Simulation summary

compound  space group  system  functional  remark  surface energy [J/m²]
Ca5Pd4Au  P4/mmm  (101) surface, t_film = 13.7 Å  HISS  doubtful: it includes the strain energy of another functional's geometry  1.11
SrMgIrO6  P312  (11-20) surface, t_film = 7.8 Å  HSE06  doubtful: it includes the strain energy of another functional's geometry  0.00
KSrBi  P63/mmc  (10-10) surface, 15.3 Å film  WC  -  0.90
FrCuO  Cmcm  (100) surface, 6.1 Å film  PBEsol  -  0.16
ScAgTe2  P-3m1  (11-20) surface, t_film = 10.4 Å  HSE06  -  0.46
MgSc2Se  R-3m  (11-20) surface, t_film = 7.2 Å  HSE06  doubtful: it includes the strain energy of another functional's geometry  0.96
Sc2RuPd  P4/mmm  (110) surface, t_film = 4.6 Å  r2SCAN  -  1.69
BeZnS2  Cm  (11-20) surface, t_film = 7.2 Å  MS1  doubtful: it includes the strain energy of another functional's geometry  0.42
Nb8V2Mo  C2/m  (100) surface, t_film = 22.6 Å  MACE-MPA-0 (machine-learned potential)  -  2.27
Sc2PtSn  P4/mmm  (110) surface, 9.3 Å film  PET-OMAD-S (machine-learned potential)  -  0.94
triclinic IrTe2  P-1  (001) surface, 8.5 Å film  PET-OMat-S (machine-learned potential)  -  0.54
SrRh2Sn2  I4/mmm  (101) surface, t_film = 4.1 Å  HSE06  doubtful: it includes the strain energy of another functional's geometry  1.14
Cu2HfS2Se  C2/m  (001) surface, t_film = 6.6 Å  r2SCAN  -  0.43
In5N4P  R3m  (11-20) surface, 7.2 Å film  PET-OMAD-S (machine-learned potential)  -  0.98
Na2AgCl3  I4/mmm  (100) surface, t_film = 7.8 Å  LAK  doubtful: it includes the strain energy of another functional's geometry  0.41
Sn2MnTe4  C2/m  (100) surface, t_film = 13.5 Å  HSE06  doubtful: it includes the strain energy of another functional's geometry  0.21